Simulation summary

ZrPtAl (Pnma) | DFT (r2SCAN) | calculated band gap with SOC 0.00 eV
CaLa2Ni6Pt3 (R-3m) | DFT (r2SCAN) | calculated band gap with SOC 0.00 eV
Ca2Au4Ga3Ge (P-4m2) | DFT (r2SCAN) | calculated band gap with SOC 0.00 eV
Sr2Ag4SbAs3 (P-4m2) | hybrid DFT (HSE06) | calculated band gap with SOC 0.00 eV
Hf3Mo2Ag (P4/mmm) | DFT (r2SCAN) | calculated band gap with SOC 0.00 eV
AcCu2Al (R-3m) | DFT (r2SCAN) | calculated band gap with SOC 0.00 eV
Ca3Pd4Bi2 (C2/m) | hybrid DFT (HSE06) | calculated band gap with SOC 0.00 eV
CaPd5Au2 (I4/mmm) | DFT (r2SCAN) | calculated band gap with SOC 0.00 eV
Y2SnTe (P4/mmm) | hybrid DFT (HSE06) | calculated band gap with SOC 0.00 eV
TiTa8W2 (C2/m) | DFT (r2SCAN) | calculated band gap with SOC 0.00 eV
LiRaAgAs2 (I-4m2) | DFT (r2SCAN) | calculated band gap with SOC 0.00 eV
LaAu8Bi3 (R3m) | DFT (r2SCAN) | calculated band gap with SOC 0.00 eV
YSc4Sb5 (Immm) | hybrid DFT (HSE06) | calculated band gap with SOC 0.00 eV
Co2IrAl4 (R-3m) | DFT (r2SCAN) | calculated band gap with SOC 0.00 eV
IrCuZn (C2/m) | DFT (r2SCAN) | calculated band gap with SOC 0.00 eV
Lu2RhIr (Fm-3m) | DFT (r2SCAN) | calculated band gap with SOC 0.00 eV
AuGe2Te2 (C2/c) | hybrid DFT (HSE06) | calculated band gap with SOC 0.00 eV
Pt3Bi4Te2 (P31m) | hybrid DFT (HSE06) | calculated band gap with SOC 0.00 eV
Pb5GeCl12 (C2/m) | r²SCAN+rVV10 | calculated band gap with SOC 2.35 eV
CsAuSb2 (C2/m) | hybrid DFT (HSE06) | calculated band gap with SOC 0.06 eV
RuTa3S6 (P6322) | DFT (r2SCAN) | calculated band gap with SOC 0.00 eV
Ag3PtI2Cl6 (C2/m) | r²SCAN+rVV10 | calculated band gap with SOC 0.00 eV
HfZr2Ni2Pd2As4 (Pm) | DFT (r2SCAN) | calculated band gap with SOC 0.00 eV
Tl4HgPu3O12 (C2/m) | r²SCAN+U | calculated band gap with SOC 0.78 eV